the gas-phase silylation Ni(tmeda)Cl2 + SiH4 → Ni(tmeda)(SiH3)Cl + HCl, tmeda: tetramethylethylenediamine by transition-state theory with Eckart tunneling on r2SCAN-D4//ωB97X-D3(BJ) (remark: not checked against measurements; needs a change of spin, so may be far slower) → log₁₀ k∞ at 100 °C (triplet PES, k∞ in cm³ molec⁻¹ s⁻¹) -31.7, log₁₀ k∞ at 200 °C (triplet PES, k∞ in cm³ molec⁻¹ s⁻¹) -27.8, log₁₀ k∞ at 300 °C (triplet PES, k∞ in cm³ molec⁻¹ s⁻¹) -25.3, log₁₀ k∞ at 400 °C (triplet PES, k∞ in cm³ molec⁻¹ s⁻¹) -23.4
the gas-phase protolysis MoO2(CH3O)Cl + CH3OH → MoO2(CH3O)2 + HCl by transition-state theory with Eckart tunneling on PBE0-D3(BJ)//ωB97X-D3(BJ) (remark: the same calculation in ωB97M-V missed its lab check on rates) → base-10 logarithm of the limiting high-pressure rate constant k∞ in cm³ molecule⁻¹ s⁻¹ at 100 °C -18.1, base-10 logarithm of the limiting high-pressure rate constant k∞ in cm³ molecule⁻¹ s⁻¹ at 200 °C -17.4, base-10 logarithm of the limiting high-pressure rate constant k∞ in cm³ molecule⁻¹ s⁻¹ at 300 °C -16.9, base-10 logarithm of the limiting high-pressure rate constant k∞ in cm³ molecule⁻¹ s⁻¹ at 400 °C -16.5
gas-phase ligand exchange between Sc(N(CH3)2)3 and Si2H6 yielding Sc(N(CH3)2)2(SiH3) and SiH3N(CH3)2 by transition-state theory with Eckart tunneling on PW6B95-D3(BJ)//ωB97X-D3(BJ) (remark: not checked against measurements; overstated, as the saddle lies below the reactants) → base-10 logarithm of the limiting high-pressure rate constant k∞ in cm³ molecule⁻¹ s⁻¹ at 100 °C -14.0, base-10 logarithm of the limiting high-pressure rate constant k∞ in cm³ molecule⁻¹ s⁻¹ at 200 °C -13.9, base-10 logarithm of the limiting high-pressure rate constant k∞ in cm³ molecule⁻¹ s⁻¹ at 300 °C -14.1, base-10 logarithm of the limiting high-pressure rate constant k∞ in cm³ molecule⁻¹ s⁻¹ at 400 °C -14.3
bimolecular gas-phase exchange SiF2(CH3)2 + Al(CH3)3 → SiF(CH3)3 + Al(CH3)2F by transition-state theory with Eckart tunneling on PW6B95-D3(BJ)//ωB97X-D3(BJ) (remark: not checked against measurements) → base-10 logarithm of the limiting high-pressure rate constant k∞ in cm³ molecule⁻¹ s⁻¹ at 100 °C -23.3, base-10 logarithm of the limiting high-pressure rate constant k∞ in cm³ molecule⁻¹ s⁻¹ at 200 °C -21.7, base-10 logarithm of the limiting high-pressure rate constant k∞ in cm³ molecule⁻¹ s⁻¹ at 300 °C -20.5, base-10 logarithm of the limiting high-pressure rate constant k∞ in cm³ molecule⁻¹ s⁻¹ at 400 °C -19.7
the gas-phase addition MoOCl4 + HF → Mo(OH)Cl4F by transition-state theory with Eckart tunneling on PBE0-D3(BJ)//ωB97X-D3(BJ) (remark: not checked against measurements; may be far slower at low pressure) → base-10 logarithm of the limiting high-pressure rate constant k∞ in cm³ molecule⁻¹ s⁻¹ at 100 °C -27.4, base-10 logarithm of the limiting high-pressure rate constant k∞ in cm³ molecule⁻¹ s⁻¹ at 200 °C -24.4, base-10 logarithm of the limiting high-pressure rate constant k∞ in cm³ molecule⁻¹ s⁻¹ at 300 °C -22.4, base-10 logarithm of the limiting high-pressure rate constant k∞ in cm³ molecule⁻¹ s⁻¹ at 400 °C -21.0
Al(N(CH3)2)3(g) + H(g) → Al(CH3NCH2)(N(CH3)2)2(g) + H2(g) by transition-state theory with Eckart tunneling on r2SCAN-D4//ωB97X-D3(BJ) → base-10 logarithm of the limiting high-pressure rate constant k∞ in cm³ molecule⁻¹ s⁻¹ at 100 °C -8.7, base-10 logarithm of the limiting high-pressure rate constant k∞ in cm³ molecule⁻¹ s⁻¹ at 200 °C -8.8, base-10 logarithm of the limiting high-pressure rate constant k∞ in cm³ molecule⁻¹ s⁻¹ at 300 °C -8.9, base-10 logarithm of the limiting high-pressure rate constant k∞ in cm³ molecule⁻¹ s⁻¹ at 400 °C -8.9
bimolecular gas-phase exchange HfI4 + GeH4 → HfHI3 + GeH3I by transition-state theory with Eckart tunneling on ωB97M-V//ωB97X-D3(BJ) (remark: not checked against measurements) → base-10 logarithm of the limiting high-pressure rate constant k∞ in cm³ molecule⁻¹ s⁻¹ at 100 °C -31.1, base-10 logarithm of the limiting high-pressure rate constant k∞ in cm³ molecule⁻¹ s⁻¹ at 200 °C -27.3, base-10 logarithm of the limiting high-pressure rate constant k∞ in cm³ molecule⁻¹ s⁻¹ at 300 °C -24.9, base-10 logarithm of the limiting high-pressure rate constant k∞ in cm³ molecule⁻¹ s⁻¹ at 400 °C -23.1
gas-phase protolysis Ti(N(CH3)2)3Cp + CH3OH → Ti(N(CH3)2)2(CH3O)Cp + HN(CH3)2 by transition-state theory with Eckart tunneling on r2SCAN-D4//ωB97X-D3(BJ) (remark: the same calculation in ωB97M-V missed its lab check on rates) → base-10 logarithm of the limiting high-pressure rate constant k∞ in cm³ molecule⁻¹ s⁻¹ at 100 °C -17.8, base-10 logarithm of the limiting high-pressure rate constant k∞ in cm³ molecule⁻¹ s⁻¹ at 200 °C -17.4, base-10 logarithm of the limiting high-pressure rate constant k∞ in cm³ molecule⁻¹ s⁻¹ at 300 °C -17.1, base-10 logarithm of the limiting high-pressure rate constant k∞ in cm³ molecule⁻¹ s⁻¹ at 400 °C -16.9
gas-phase formation of InCl3 and CH4 from In(CH3)Cl2 and HCl by protonolysis by transition-state theory with Eckart tunneling on PW6B95-D3(BJ)//ωB97X-D3(BJ) (remark: the same calculation in ωB97M-V missed its lab check on rates) → base-10 logarithm of the limiting high-pressure rate constant k∞ in cm³ molecule⁻¹ s⁻¹ at 100 °C -21.4, base-10 logarithm of the limiting high-pressure rate constant k∞ in cm³ molecule⁻¹ s⁻¹ at 200 °C -19.8, base-10 logarithm of the limiting high-pressure rate constant k∞ in cm³ molecule⁻¹ s⁻¹ at 300 °C -18.6, base-10 logarithm of the limiting high-pressure rate constant k∞ in cm³ molecule⁻¹ s⁻¹ at 400 °C -17.8
gas-phase reaction of Ni(CO)3 with PH3 giving the oxidative-addition product NiH(PH2)(CO)3 by transition-state theory with Eckart tunneling on r2SCAN-D4//ωB97X-D3(BJ) (remark: the same calculation in ωB97M-V missed its lab check on rates; a far lower saddle may exist; may be far slower at low pressure) → base-10 logarithm of the limiting high-pressure rate constant k∞ in cm³ molecule⁻¹ s⁻¹ at 100 °C -26.6, base-10 logarithm of the limiting high-pressure rate constant k∞ in cm³ molecule⁻¹ s⁻¹ at 200 °C -23.8, base-10 logarithm of the limiting high-pressure rate constant k∞ in cm³ molecule⁻¹ s⁻¹ at 300 °C -21.9, base-10 logarithm of the limiting high-pressure rate constant k∞ in cm³ molecule⁻¹ s⁻¹ at 400 °C -20.5
gas-phase ligand exchange Ir(hfac)(CO)2 + BH3 → IrH(CO)2 + BH2OC(CF3)(CHC(CF3)(O)), hfac: hexafluoroacetylacetonate by transition-state theory with Eckart tunneling on ωB97M-V//ωB97X-D3(BJ) (remark: not checked against measurements; overstated, as the saddle lies below the reactants) → base-10 logarithm of the limiting high-pressure rate constant k∞ in cm³ molecule⁻¹ s⁻¹ at 100 °C -13.9, base-10 logarithm of the limiting high-pressure rate constant k∞ in cm³ molecule⁻¹ s⁻¹ at 200 °C -13.7, base-10 logarithm of the limiting high-pressure rate constant k∞ in cm³ molecule⁻¹ s⁻¹ at 300 °C -13.6, base-10 logarithm of the limiting high-pressure rate constant k∞ in cm³ molecule⁻¹ s⁻¹ at 400 °C -13.5
gas-phase formation of SiHCl2N(CH3)2 and H2 from SiH2ClN(CH3)2 and HCl by protonolysis by transition-state theory with Eckart tunneling on r2SCAN-D4//ωB97X-D3(BJ) (remark: the same calculation in ωB97M-V missed its lab check on rates) → base-10 logarithm of the limiting high-pressure rate constant k∞ in cm³ molecule⁻¹ s⁻¹ at 100 °C -28.5, base-10 logarithm of the limiting high-pressure rate constant k∞ in cm³ molecule⁻¹ s⁻¹ at 200 °C -25.2, base-10 logarithm of the limiting high-pressure rate constant k∞ in cm³ molecule⁻¹ s⁻¹ at 300 °C -23.1, base-10 logarithm of the limiting high-pressure rate constant k∞ in cm³ molecule⁻¹ s⁻¹ at 400 °C -21.5